Computed values

* the reaction AlH3* + ScI3* → AlH3I* + ScI2* on Al/Sc-terminated Al3Sc(111): harmonic transition-state theory on r2SCAN+rVV10//rev-vdW-DF2 (remark: the same calculation in rev-vdW-DF2 missed its lab check on barriers; a pose with a barely broken bond is lower; the barrier may be too low, as DFT didn't follow the whole path) log10 of the backward rate constant in s⁻¹ (300 °C, per site at unit coverages) 10.8
* the reaction AlI4* → AlI3* + I* on Al-terminated θ-CuAl2(001): harmonic transition-state theory on RPBE//rev-vdW-DF2 log10 of the backward rate constant in s⁻¹ (300 °C, per site at unit coverages) 9.2
* CH2OH(a) → CHOH(a) + H(a) on the Si-terminated (112) face of the tetragonal polymorph of MoSi2: harmonic transition-state theory on rev-vdW-DF2 (remark: this method missed its lab check on barriers; the surface itself rearranges; the barrier may be too low, as DFT didn't follow the whole path) log10 of the backward rate constant in s⁻¹ (300 °C, per site at unit coverages) 2.8
* the reaction P2* → 2 P* on Al/Ir-terminated IrAl(110): harmonic transition-state theory on RPBE//rev-vdW-DF2 (remark: no saddle, and the path may rise further) log10 of the backward rate constant in s⁻¹ (300 °C, per site at unit coverages) 10.9
* SiCl3N(C(CH3)(NCH3))(CH3)* → Me-amd* + SiCl3* on the Ni/Si-terminated NiSi(111) surface, Me-amd: N,N'-dimethylacetamidinate: harmonic transition-state theory on RPBE//rev-vdW-DF2 (remark: only an estimate, as no saddle converged) log10 of the backward rate constant in s⁻¹ (300 °C, per site at unit coverages) -9.6, log10 of the reaction probability per collision from the gas (300 °C) -20.3
* RuCl(CO)3(a) + AlH3Cl(a) → RuHCl(CO)3(a) + AlH2Cl(a) on a Ru(0001) surface: harmonic transition-state theory on optB88-vdW//rev-vdW-DF2 (remark: the same calculation in rev-vdW-DF2 missed its lab check on barriers; a ligand is bound by another atom than usual; only an estimate, as no saddle converged) log10 of the backward rate constant in s⁻¹ (300 °C, per site at unit coverages) 8.8
* reaction Ti(C2H4)CpCl2* → TiCpCl2* + C2H4* on Al-terminated γ-TiAl(110): harmonic transition-state theory on r2SCAN+rVV10//rev-vdW-DF2 (remark: the same calculation in rev-vdW-DF2 missed its lab check on barriers; the energy of spin polarization is rev-vdW-DF2's; the slab's lower magnetic state isn't used) log10 of the backward rate constant in s⁻¹ (300 °C, per site at unit coverages) 4.0
* elementary step AlH2F* → AlHF* + H* at the Al/Rh-terminated (110) surface of RhAl: harmonic transition-state theory on r2SCAN+rVV10//rev-vdW-DF2 (remark: the same calculation in rev-vdW-DF2 missed its lab check on barriers; a bond is so stretched that an adsorbate may be little more than its pieces) log10 of the backward rate constant in s⁻¹ (300 °C, per site at unit coverages) 11.9
* breakdown of CNH2 already adsorbed on Si-terminated NbSi2(10-12) into NH2* and adsorbed C: harmonic transition-state theory on optB88-vdW//rev-vdW-DF2 (remark: the same calculation in rev-vdW-DF2 missed its lab check on barriers) log10 of the backward rate constant in s⁻¹ (300 °C, per site at unit coverages) -2.8
* SiH2F(ads) → SiH2(ads) + F(ads) on the Ir(211) surface: harmonic transition-state theory on RPBE//rev-vdW-DF2 log10 of the backward rate constant in s⁻¹ (300 °C, per site at unit coverages) 7.9
* reaction Co(CH3CH(CH2)CH3)(tmeda)Cl* + H* → Co(tmeda)Cl* + CH3CH(CH3)CH3* on Al/Co-terminated CoAl(110), tmeda: tetramethylethylenediamine: harmonic transition-state theory on r2SCAN+rVV10//rev-vdW-DF2 (remark: the same calculation in rev-vdW-DF2 missed its lab check on barriers; the energy of spin polarization is rev-vdW-DF2's; may be too high, as its change with spin is borrowed; the barrier may be far too high, as the path may not begin at the reactant's lowest pose; the path may not begin at the reactant's pose; the slab's lower magnetic state isn't used; further bonds break past the saddle) log10 of the backward rate constant in s⁻¹ (300 °C, per site at unit coverages) -1.5
* AlHF(ads) → AlH(ads) + F(ads) on the Rh(111) surface: harmonic transition-state theory on optB88-vdW//rev-vdW-DF2 (remark: the same calculation in rev-vdW-DF2 missed its lab check on barriers) log10 of the backward rate constant in s⁻¹ (300 °C, per site at unit coverages) 11.8
* CH3C(a) → CH2C(a) + H(a) on the Si-terminated (112) face of the tetragonal polymorph of WSi2: harmonic transition-state theory on optB88-vdW//rev-vdW-DF2 (remark: the same calculation in rev-vdW-DF2 missed its lab check on barriers; the surface itself rearranges) log10 of the backward rate constant in s⁻¹ (300 °C, per site at unit coverages) 4.1
* the reaction CH2OH* → HCHO* + H* on Si-terminated C49-TiSi2(021) (axes a < c < b): harmonic transition-state theory on optB88-vdW//rev-vdW-DF2 (remark: the same calculation in rev-vdW-DF2 missed its lab check on barriers; the surface itself rearranges) log10 of the backward rate constant in s⁻¹ (300 °C, per site at unit coverages) 3.1
* reaction Ti(CH3CH(CH3)O)2* + H* → Ti(CH3CH(CH3)O)* + CH3CH(CH3)OH* on Al-terminated Al3Ti(110): harmonic transition-state theory on r2SCAN+rVV10//rev-vdW-DF2 (remark: the same calculation in rev-vdW-DF2 missed its lab check on barriers; the saddle is only one stage's, and another may be higher; DFT didn't follow the whole path) log10 of the backward rate constant in s⁻¹ (300 °C, per site at unit coverages) 7.2
* the reaction AlH3Br* → AlH3* + Br* on Mo(110): harmonic transition-state theory on r2SCAN+rVV10//rev-vdW-DF2 (remark: the same calculation in rev-vdW-DF2 missed its lab check on barriers; no saddle, as the path falls straight to the products; further bonds break past the saddle) log10 of the backward rate constant in s⁻¹ (300 °C, per site at unit coverages) 9.7
* dissociation of adsorbed SiBrI3 into SiBrI2* and I* on Si-terminated TaSi2(10-12): harmonic transition-state theory on optB88-vdW//rev-vdW-DF2 (remark: the same calculation in rev-vdW-DF2 missed its lab check on barriers; the surface itself rearranges) log10 of the backward rate constant in s⁻¹ (300 °C, per site at unit coverages) -2.7
* the reaction SiH2SiH2* → 2 SiH2* on Co/Si-terminated CoSi(100) precovered with 12.8 Si per nm², 1.17 nm² cell: harmonic transition-state theory on rev-vdW-DF2 (remark: this method missed its lab check on clean surfaces' barriers) log10 of the backward rate constant in s⁻¹ (300 °C, per site at unit coverages) 4.7
* the reaction AlH3I* + Cu* → AlH2I* + CuH* on Cu(111): harmonic transition-state theory on r2SCAN+rVV10//rev-vdW-DF2 (remark: the same calculation in rev-vdW-DF2 missed its lab check on barriers) log10 of the backward rate constant in s⁻¹ (300 °C, per site at unit coverages) 11.1
* SiIOC(CH3)(CHC(CH3)(O))* → acac* + SiI* on the Si-terminated IrSi(011) surface (b < a < c), acac: acetylacetonate: harmonic transition-state theory on rev-vdW-DF2 (remark: this method missed its lab check on barriers; an adsorbate has partly split; a much lower path may exist) log10 of the backward rate constant in s⁻¹ (300 °C, per site at unit coverages) 9.8
* *MoO(NH3) → *Mo(NH2)(OH) on β-Mo2N(001) (Mo/N termination): harmonic transition-state theory on optB88-vdW//rev-vdW-DF2 (remark: the same calculation in rev-vdW-DF2 missed its lab check on barriers; the program warned about an electronic state) log10 of the backward rate constant in s⁻¹ (300 °C) -0.8
* reaction CH3CH(a) → CH3C(a) + H(a) on PtSi(011), Si termination, b < a < c axis convention: harmonic transition-state theory on optB88-vdW//rev-vdW-DF2 (remark: the same calculation in rev-vdW-DF2 missed its lab check on barriers; the surface itself rearranges) log10 of the backward rate constant in s⁻¹ (300 °C, per site at unit coverages) 2.1
* SiCl3OC(CH3)(CHC(CH3)(O))(a) fragmentation to acac(a) + SiCl3(a) on (111)-oriented CoSi2 with a terminating layer of Si, acac: acetylacetonate: harmonic transition-state theory on RPBE//rev-vdW-DF2 (remark: DFT didn't follow the whole path) log10 of the backward rate constant in s⁻¹ (300 °C, per site at unit coverages) -9.3, log10 of the reaction probability per collision from the gas (300 °C) -26.1
* RuF4(ads) → RuF3(ads) + F(ads) on RuAl(100) (Al termination, C precoverage 7.4 nm⁻²), 1.07 nm² cell: harmonic transition-state theory on RPBE//rev-vdW-DF2 (remark: the surface itself rearranges; the layer rearranges into a lower form than its reference; the layer has a lower arrangement that the search missed; the search may have missed a lower arrangement of the layer; may be too fast, as any rise to the separated fragments isn't counted; further bonds break past the saddle) log10 of the backward rate constant in s⁻¹ (300 °C, per site at unit coverages) 8.3
* the reaction (Cp)* → cyclo[CCHCHCHCH]* + H* on Al/Ni-terminated NiAl(110) precovered with 12.8 Al per nm², 0.94 nm² cell: harmonic transition-state theory on r2SCAN+rVV10//rev-vdW-DF2 (remark: the same calculation in rev-vdW-DF2 missed its lab check on clean surfaces' barriers) log10 of the backward rate constant in s⁻¹ (300 °C, per site at unit coverages) 2.8
* reaction Si2H6* + Cl* → SiH3SiH2* + HCl* on Si-terminated ZrSi2(021) (axes c < a < b): harmonic transition-state theory on rev-vdW-DF2 (remark: this method missed its lab check on barriers) log10 of the backward rate constant in s⁻¹ (300 °C, per site at unit coverages) 5.6